{"formula": "AlInO₃", "sg": "R3m", "xc": "r2SCAN meta-GGA", "remark": "doubtful: it includes the strain energy of another functional's geometry", "enthalpy of formation [eV per atom]": -2.57}
{"formula": "Co₂PdAuGe₄", "sg": "Pm", "xc": "PET-OMat-S (machine-learned potential)", "remark": "without LO-TO splitting", "highest Γ-point phonon frequency [cm⁻¹]": 263}
{"formula": "RuSi₂", "sg": "Fm-3m", "xc": "DFT-LDA", "remark": "without LO-TO splitting", "highest Γ-point phonon frequency [cm⁻¹]": 270}
{"formula": "CoFeLa₄O₈", "sg": "Cmmm", "xc": "r2SCAN meta-GGA", "highest spin magnetic moment among all atomic sites [Bohr magnetons]": 3.750}
{"formula": "Ti₃Si₃N₈", "sg": "Pm", "xc": "MACE-MPA-0+D3(BJ) (machine-learned potential)", "enthalpy of formation [eV per atom]": -1.22}
{"formula": "wurtzite InAs", "xc": "GGA-PBEsol", "bulk modulus K [GPa]": 55, "measured": "InAs (zincblende, F-43m): bulk modulus 60 GPa"}
{"formula": "Nb₃HfO₈", "sg": "Pmmm", "case": "under biaxial strain of +0.8% in the (001) plane", "xc": "GGA-PBEsol", "calculated E_g [eV]": 0.00}
{"formula": "CrMoSi₂", "sg": "P2₁", "case": "under biaxial strain of -0.8% in the (001) plane", "xc": "r2SCAN meta-GGA", "remark": "doubtful", "magnetic moment per atom [μB/atom]": 0.43}